Computed values

## MnMo3V4 (#123), P4/mmm ordered phase, 50% dissimilar pairs
RPA@r²SCAN results
E − E(Im-3m ordering): -19.30 meV per atom

## Cu4Pd3Pt (#123), P4/mmm ordered phase, 33% dissimilar pairs
vdW-DF-cx results
remark: doubtful: it includes the strain energy of another functional's geometry
E − E(Im-3m ordering): 4.095 meV per atom